- ZrTi$_2$Nb$_2$ (P2/c): r2SCAN Zr-site V$_{zz}$ 7.16 ×10²¹ V/m², η of the EFG at Zr 0.47, abs(C$_Q$) for Zr 30.5 MHz, Zr NQR frequency ν$_{NQR}$ (highest line) 8.78 MHz, Ti-site V$_{zz}$ 2.43 ×10²¹ V/m², η of the EFG at Ti 0.13
- PbH$_2$F$_6$ (C2/c): r2SCAN+rVV10 Pb-site V$_{zz}$ -20.5 ×10²¹ V/m², η of the EFG at Pb 0.26, H-site V$_{zz}$ 2.85 ×10²¹ V/m², η of the EFG at H 0.04, abs(C$_Q$) for H 0.197 MHz, H NQR frequency ν$_{NQR}$ (highest line) 0.150 MHz